Calculations on Fe on Mg's site in MgO (space group Fm-3m) (net spin 4 μB at charge 0 and 3 μB at charge -1) with DD-r²SCAN yield a mass-weighted displacement ΔQ between the charge states (0/-1) of 1.21 amu^½ Å and a largest displacement of an atom between the charge states (0/-1) of 0.13 Å. With r²SCAN, we obtain for Te_Si-Se_Si in Si (total spin moment of 1 μB in the +1 charge state and 0 μB in the 0 charge state) (remark: depends on the cell's size) a mass-weighted displacement ΔQ between the charge states (+1/0) of 0.70 amu^½ Å and a largest displacement of an atom between the charge states (+1/0) of 0.05 Å. Calculations on Re_Al in AlN (total spin moment of 2 μB in the +2 charge state and 1 μB in the +1 charge state) with DD-r²SCAN yield a mass-weighted displacement ΔQ between the charge states (+2/+1) of 2.31 amu^½ Å and a largest displacement of an atom between the charge states (+2/+1) of 0.15 Å. With HSE06, we obtain for Si on Hf's site near the interface of Hf0.5Zr0.5O2/SiO2 on Si(001) (0.8 Å into the amorphous SiO2 from interface 2, the first interface of SiO2 with Hf0.5Zr0.5O2, at a site bonded to 5 O) (remark: one site in one model; one charge is only metastable; includes a wider rearrangement of the stack; not converged with the cell's size; this method missed its lab check; includes rebonding) a mass-weighted displacement ΔQ between the charge states (0/-1) of 23.0 amu^½ Å. Calculations on H_i near HfO2/In-terminated InAs(001) (6.2 Å into the InAs from interface 1, the upper cation-terminated (001) face of InAs against HfO2, bonded to 1 As at charge +1, bonded to 1 In at charge -1) with HSE06 (remark: one site in one model; one charge is only metastable; its depth differs with its charge; this method missed its lab check; includes rebonding) yield a mass-weighted displacement ΔQ between the charge states (0/-1) of 11.0 amu^½ Å. With DD-r²SCAN, we obtain for P_N-Ca_Ga in GaN (total magnetic moment 0 μB for q = +1 and 1 μB for q = 0, metastable configuration at q = +1) (remark: it has rearranged away from the named sites) a mass-weighted displacement ΔQ between the charge states (+1/0) of 12.91 amu^½ Å and a largest displacement of an atom between the charge states (+1/0) of 1.02 Å. Calculations on Ge_Cd in CdTe (total spin moment of 1 μB in the +1 charge state and 0 μB in the 0 charge state) with r²SCAN yield a mass-weighted displacement ΔQ between the charge states (+1/0) of 3.58 amu^½ Å and a largest displacement of an atom between the charge states (+1/0) of 0.12 Å. With HSE06, we obtain for V_Se in ZnSe (total spin moment of 1 μB in the +1 charge state and 0 μB in the 0 charge state) (remark: one charge is never the lowest (negative U)) a mass-weighted displacement ΔQ between the charge states (+1/0) of 12.02 amu^½ Å and a largest displacement of an atom between the charge states (+1/0) of 0.86 Å.